Calculated properties

According to PBEsol+D3(BJ), Zn<sub>3</sub>Cd<sub>3</sub>SeTe<sub>5</sub> (space group #10) (at a pressure of 3 GPa) has an average DOS within approximately ±0.4 eV of the Fermi level of 0.370 states/eV per atom.
At the vdW-DF3-opt1 level, intermetallic IrCu<sub>11</sub> (space group #189) ((11-20)-plane biaxial strain: +3%) shows an average DOS within approximately ±0.4 eV of the Fermi level of 0.441 states/eV per atom.
At the BEEF-vdW level, Pt<sub>2</sub>S<sub>2</sub>SeTe (space group #11) shows an average DOS within approximately ±0.4 eV of the Fermi level of 0.270 states/eV per atom.
At the DFT (LDA) level, Cr2HfZr2S8 (space group C2/m) shows an average DOS within approximately ±0.4 eV of the Fermi level of 0.409 states/eV per atom, a spin polarisation near the Fermi level of 5.37 % and a maximum spin magnetic moment on a single atom of 2.535 Bohr magnetons.
At the optB88-vdW level, PdSe2 (space group Pa-3) shows an average DOS within approximately ±0.4 eV of the Fermi level of 0.552 states/eV per atom.
According to DFT-HSE06, HfRe<sub>3</sub>S<sub>4</sub>Te<sub>4</sub> (space group #160) has an average DOS within approximately ±0.4 eV of the Fermi level of 0.295 states/eV per atom.
At the BEEF-vdW level, La6Sn3O2 (space group I4/mmm) (+2.4% biaxial strain in the (001) plane, other dimensions held) shows an average DOS within approximately ±0.4 eV of the Fermi level of 0.669 states/eV per atom, an E(ε) − E(0) of 12.91 meV atom⁻¹ and an avg. in-plane stress (+ = tension) of 2.787 GPa.
At the M06-SX level, La<sub>4</sub>In<sub>5</sub>S<sub>13</sub> (lanthanum indium sulfide) (space group #55) shows an average DOS within approximately ±0.4 eV of the Fermi level of 0.106 states/eV per atom.
According to DFT-r2SCAN, NbWCr4 (space group Pmma) has an average DOS within approximately ±0.4 eV of the Fermi level of 1.142 states/eV per atom.
According to HISS, LaCoGe (lanthanum cobalt germanide) (space group #129) ((110)-layered antiferromagnetic order) has an average DOS within approximately ±0.4 eV of the Fermi level of 0.419 states/eV per atom and a maximum spin magnetic moment on a single atom of 1.846 Bohr magnetons.
At the DFT-PBEsol level, intermetallic Ni<sub>5</sub>In (space group #65) ((100)-layered antiferromagnetic order) (remark: doubtful) shows an average DOS within approximately ±0.4 eV of the Fermi level of 1.653 states/eV per atom, a maximum spin magnetic moment on a single atom of 0.000 Bohr magnetons and a spin polarisation near the Fermi level of -29.46 %.
At the DFT-r2SCAN level, Hf<sub>5</sub>Ge<sub>3</sub> (hafnium germanide) (space group #193) shows an average DOS within approximately ±0.4 eV of the Fermi level of 0.454 states/eV per atom.
At the SOGGA level, intermetallic Ni<sub>5</sub>AgIn<sub>9</sub> (space group #157) (+2% (0001) biaxial strain, out-of-plane dimension fixed) shows an average DOS within approximately ±0.4 eV of the Fermi level of 0.339 states/eV per atom.
According to BEEF-vdW, Ti4ZnRh (space group P4/nmm) (at 8 GPa) has an average DOS within approximately ±0.4 eV of the Fermi level of 0.725 states/eV per atom.
According to HSEsol, AlGa<sub>2</sub>N<sub>2</sub>As (space group #186) has an average DOS within approximately ±0.4 eV of the Fermi level of 0.126 states/eV per atom.
At the OFR2 level, VW<sub>4</sub>Si<sub>3</sub> (vanadium tungsten silicide) (space group #140) shows an average DOS within approximately ±0.4 eV of the Fermi level of 0.538 states/eV per atom.
According to DFT (LDA), Hf4Se7Te (space group P3m1) (-3% biaxial strain in the (0001) plane) has an average DOS within approximately ±0.4 eV of the Fermi level of 0.178 states/eV per atom.
At the r²SCAN+rVV10 level, intermetallic Ti<sub>5</sub>Ir<sub>6</sub>Cu (space group #71) (lattice parameters set to Ti<sub>5</sub>Co<sub>6</sub>Cu values) shows an average DOS within approximately ±0.4 eV of the Fermi level of 0.595 states/eV per atom.
At the DFT-PBEsol level, PtMo<sub>3</sub>S<sub>4</sub>Te<sub>4</sub> (space group #160) shows an average DOS within approximately ±0.4 eV of the Fermi level of 0.354 states/eV per atom.
At the DFT-PBEsol level, TaRuP (space group Pnma) (on the lattice of TaFeP) shows an average DOS within approximately ±0.4 eV of the Fermi level of 0.287 states/eV per atom.
According to DFT-HSE06, intermetallic La<sub>3</sub>Pd<sub>4</sub>Ga<sub>4</sub> (space group #71) has an average DOS within approximately ±0.4 eV of the Fermi level of 0.594 states/eV per atom.
At the DFT-r2SCAN level, intermetallic MgHf<sub>4</sub>TiNi<sub>6</sub> (space group #44) ((001)-plane biaxial strain: -0.5%) shows an average DOS within approximately ±0.4 eV of the Fermi level of 0.702 states/eV per atom, an E(ε) − E(0) of 0.539 meV atom⁻¹ and an avg. in-plane stress (+ = tension) of -0.988 GPa.
According to GFN1-xTB (tight binding), HfTaW6S12Se4 (space group Imm2) (at 1 GPa) has an average DOS within approximately ±0.4 eV of the Fermi level of 0.270 states/eV per atom.
At the mBEEF level, TiCo<sub>6</sub>Ge<sub>6</sub> (titanium cobalt germanide) (space group #191) (uniaxial strain ∥ [11-20]: -3%) shows an average DOS within approximately ±0.4 eV of the Fermi level of 0.572 states/eV per atom.
At the TM level, intermetallic Fe<sub>3</sub>Pt<sub>2</sub>PdNi<sub>6</sub> (space group #25) shows an average DOS within approximately ±0.4 eV of the Fermi level of 0.818 states/eV per atom, a spin polarisation near the Fermi level of -58.91 % and a maximum spin magnetic moment on a single atom of 3.071 Bohr magnetons.
According to DFT-PBEsol, Hf3Ge4 (space group Cmcm) has an average DOS within approximately ±0.4 eV of the Fermi level of 0.371 states/eV per atom.
At the OFR2 level, intermetallic Ta<sub>3</sub>NbRu<sub>2</sub> (space group #1) (remark: doubtful: the cells may differ in a second way, such as a distortion that only some of them made, so their differences needn't come from the stated change) shows an average DOS within approximately ±0.4 eV of the Fermi level of 0.745 states/eV per atom.
At the r²SCAN+rVV10 level, PtSnZrSe<sub>3</sub>Te<sub>3</sub> (space group #8) ((100)-plane biaxial strain: +0.8%) shows an average DOS within approximately ±0.4 eV of the Fermi level of 0.190 states/eV per atom.
According to vdW-DF-C09, intermetallic MgLaPtIn<sub>3</sub> (space group #51) ((001)-plane biaxial strain: -4.5%) has an average DOS within approximately ±0.4 eV of the Fermi level of 0.359 states/eV per atom.
According to DFT-r2SCAN, Sr<sub>2</sub>YO<sub>3</sub> (strontium yttrium oxide) (space group #164) (ordered P-3m1 structure with 17% unlike-atom pairs) has an average DOS within approximately ±0.4 eV of the Fermi level of 0.188 states/eV per atom and a configurational energy relative to the ordered P-3m1 structure containing 33% unlike pairs of 10.27 meV atom⁻¹.
At the DFT-PBEsol level, Ga<sub>4</sub>In<sub>3</sub>N<sub>4</sub>As<sub>3</sub> (space group #160) shows an average DOS within approximately ±0.4 eV of the Fermi level of 0.127 states/eV per atom.
At the LDA+SOC level, Ag2Sb2MnSe6 (space group C2/m) (on the lattice of Ag2Sb2MnS6) shows an average DOS within approximately ±0.4 eV of the Fermi level of 0.379 states/eV per atom, a maximum spin magnetic moment on a single atom of 3.449 Bohr magnetons and a largest absolute orbital contribution to an atom's magnetic moment of 0.037 Bohr magnetons.